Calculated properties

1. amorphous Ga-Zn-O with Ga:Zn = 2:1, O atom (of a hydroxyl; neighbours Zn at 1.85 Å (which has 4 O), Zn at 1.95 Å (3 O); H at 0.988 Å; 0.99 Å from the defect) at interstitial H (charge -1; as a hydroxyl; nearest metals Zn at 2.3 Å, Ga at 2.4 Å, Ga at 2.5 Å, Zn at 2.6 Å and Ga at 3.3 Å): LAK on r2SCAN geometries (remark: such values missed their lab check; a learned potential made the glass; it may ionize in a larger cell; metals trap two of the electrons) ¹⁷O quadrupolar coupling constant C_Q 5.50 MHz, electric field gradient asymmetry parameter 0.78
2. Ga2O3 (amorphous), O atom (bonded to 3 Ga at 1.83 to 1.94 Å), pristine, quenched model 6: r2SCAN with semicore states (remark: such values missed their lab check; a learned potential made the glass) ¹⁷O quadrupolar coupling constant C_Q 5.63 MHz
3. amorphous In-Zn-O with In:Zn = 1:2, O atom (bonded to 2 In and 2 Zn; 2.85 Å from the defect) at an O vacancy (charge 0; the missing O was bonded to 3 In and 2 Zn; nearest metals Zn at 1.6 Å, In at 1.9 Å, In at 2.4 Å, Zn at 2.4 Å and In at 2.7 Å): r²SCAN (remark: such values missed their lab check; a learned potential made the glass; includes a lasting rearrangement of the glass) ¹⁷O quadrupolar coupling constant C_Q 3.87 MHz, electric field gradient asymmetry parameter 0.64
4. amorphous In-Ga-O with In:Ga = 1:1, O atom (bonded to 3 In and 1 Ga; 3.73 Å from the defect) at interstitial H (charge -1; as a hydroxyl; nearest metals Ga at 2.4 Å, Ga at 2.6 Å, Ga at 2.6 Å, In at 2.7 Å and In at 3.4 Å): LAK on r2SCAN geometries (remark: such values missed their lab check; a learned potential made the glass; metals trap two of the electrons, and in HSE06 such forms are almost never as stable as charge +1) ¹⁷O quadrupolar coupling constant C_Q -1.96 MHz
5. amorphous Ga-Zn-O with Ga:Zn = 5:1, O atom (bonded to 3 Ga at 1.83 to 1.98 Å), pristine, quenched model 6: LAK on r2SCAN geometries (remark: such values missed their lab check; a learned potential made the glass) ¹⁷O quadrupolar coupling constant C_Q 4.46 MHz
6. amorphous InGaZnO4 cooled from the melt at 3 K/ps, O atom (bonded to 2 In and 1 Ga; 3.02 Å from the defect) at an O vacancy (charge 0; the missing O was bonded to 2 In and 2 Zn; nearest metals In at 1.9 Å, In at 1.9 Å, Zn at 2.2 Å, Zn at 2.3 Å and Ga at 3.4 Å): LAK on r2SCAN geometries (remark: such values missed their lab check; a learned potential made the glass) ¹⁷O quadrupolar coupling constant C_Q 4.66 MHz
7. amorphous 2:3:1 indium-gallium-zinc oxide, O atom (of a hydroxyl; neighbours In at 2.29 Å (which has 6 O), In at 2.38 Å (5 O), In at 2.41 Å (6 O); H at 0.983 Å; 0.98 Å from the defect) at interstitial H (charge -1; as a hydroxyl; nearest metals Ga at 2.3 Å, In at 2.8 Å, In at 2.8 Å, In at 2.9 Å and Ga at 2.9 Å): HSE06 on r2SCAN geometries (remark: such values missed their lab check; a learned potential made the glass; metals trap two of the electrons, and in HSE06 such forms are almost never as stable as charge +1; includes a lasting rearrangement of the glass) ¹⁷O quadrupolar coupling constant C_Q -5.42 MHz, electric field gradient asymmetry parameter 0.45
8. amorphous In-Zn-O with In:Zn = 2:1, O atom (bonded to 1 In and 3 Zn; 2.69 Å from the defect) at an O vacancy with one H 3.7 Å away (charge -1; as H on metal; the missing O was bonded to 1 In and 2 Zn; the metals nearest to the vacant site are Zn at 1.7 Å, In at 1.8 Å, Zn at 1.8 Å, Zn at 3.0 Å and In at 3.4 Å): LAK on r2SCAN geometries (remark: such values missed their lab check; a learned potential made the glass; it may ionize in a larger cell; metals trap two of the electrons, and in HSE06 such forms are almost never as stable as charge +1) ¹⁷O quadrupolar coupling constant C_Q 2.32 MHz
9. amorphous 1:4:1 indium-gallium-zinc oxide, O atom (bonded to 3 Ga; 2.73 Å from the defect) at an O vacancy with one H 3.1 Å away (charge -1; as H on metal; the missing O was bonded to 3 Ga; the metals nearest to the vacant site are Ga at 1.6 Å, Ga at 2.3 Å, Ga at 2.6 Å, Ga at 3.0 Å and Zn at 3.2 Å): LAK on r2SCAN geometries (remark: such values missed their lab check; a learned potential made the glass; it may ionize in a larger cell; metals trap two of the electrons, and in HSE06 such forms are almost never as stable as charge +1; includes a lasting rearrangement of the glass) ¹⁷O quadrupolar coupling constant C_Q 5.34 MHz
10. amorphous In-Ga-O with In:Ga = 1:5, O atom (bonded to 1 In and 2 Ga; 3.04 Å from the defect) at interstitial H (charge +1; as a hydroxyl; nearest metals Ga at 2.4 Å, Ga at 2.5 Å, Ga at 2.7 Å, Ga at 2.7 Å and In at 3.5 Å): HSE06 on r2SCAN geometries (remark: such values missed their lab check; a learned potential made the glass; includes a lasting rearrangement of the glass) ¹⁷O quadrupolar coupling constant C_Q 4.69 MHz
11. amorphous In-Ga oxide (In:Ga = 3:1), O atom (bonded to 4 In; 3.21 Å from the defect) at interstitial H (charge -1; as H on metal; nearest metals In at 1.7 Å, In at 2.1 Å, In at 2.9 Å, Ga at 3.0 Å and In at 3.6 Å): LAK on r2SCAN geometries (remark: such values missed their lab check; a learned potential made the glass; usually not the lowest form at this charge; includes a lasting rearrangement of the glass) ¹⁷O quadrupolar coupling constant C_Q -2.00 MHz
12. amorphous In-Ga-O with In:Ga = 1:2, O atom (bonded to 1 In and 2 Ga; 3.56 Å from the defect) at an O vacancy holding one H (charge -1; as H on metal; the missing O was bonded to 1 In and 2 Ga; nearest metals Ga at 1.6 Å, In at 1.7 Å, Ga at 2.1 Å, Ga at 3.2 Å and Ga at 3.8 Å): LAK on r2SCAN geometries (remark: such values missed their lab check; a learned potential made the glass; metals trap two of the electrons, and in HSE06 such forms are almost never as stable as charge +1) ¹⁷O quadrupolar coupling constant C_Q 4.73 MHz
13. amorphous 10:1:1 indium-gallium-zinc oxide, O atom (bonded to 4 In; 3.26 Å from the defect) at interstitial H (charge -1; as H on metal; nearest metals In at 1.8 Å, Zn at 2.7 Å, In at 2.9 Å, In at 3.3 Å and Ga at 3.3 Å): LAK on r2SCAN geometries (remark: such values missed their lab check; a learned potential made the glass; the structure isn't a minimum in HSE06; usually not the lowest form at this charge) ¹⁷O quadrupolar coupling constant C_Q 2.21 MHz
14. amorphous In-Zn-O with In:Zn = 1:3, O atom (bonded to 4 Zn; 3.24 Å from the defect) at an O vacancy with one H 2.2 Å away (charge -1; as H on metal; the missing O was bonded to 1 In and 3 Zn; the metals nearest to the vacant site are Zn at 1.6 Å, In at 1.9 Å, Zn at 2.1 Å, Zn at 2.2 Å and Zn at 3.2 Å): HSE06 on r2SCAN geometries (remark: such values missed their lab check; a learned potential made the glass; the structure isn't a minimum in HSE06; it may ionize in a larger cell; metals trap two of the electrons, and in HSE06 such forms are almost never as stable as charge +1) ¹⁷O quadrupolar coupling constant C_Q -1.87 MHz
15. amorphous 1:1:2 indium-gallium-zinc oxide, O atom (bonded to 2 In and 1 Ga; 3.34 Å from the defect) at interstitial H (charge -1; as H on metal; nearest metals Zn at 1.7 Å, Ga at 1.7 Å, Zn at 2.6 Å, Ga at 3.2 Å and In at 3.3 Å): HSE06 on r2SCAN geometries (remark: such values missed their lab check; a learned potential made the glass; usually not the lowest form at this charge; includes a lasting rearrangement of the glass) ¹⁷O quadrupolar coupling constant C_Q 5.03 MHz
16. amorphous In-Zn-O with In:Zn = 5:1, O atom (bonded to 2 In and 2 Zn; 2.50 Å from the defect) at an O vacancy holding one H (charge +1; as H on metal; the missing O was bonded to 3 In and 1 Zn; nearest metals In at 1.8 Å, In at 2.0 Å, Zn at 2.2 Å, In at 2.4 Å and In at 3.4 Å): HSE06 on r2SCAN geometries (remark: such values missed their lab check; a learned potential made the glass; includes a lasting rearrangement of the glass; the sign means little, as η is near 1) ¹⁷O quadrupolar coupling constant C_Q -3.22 MHz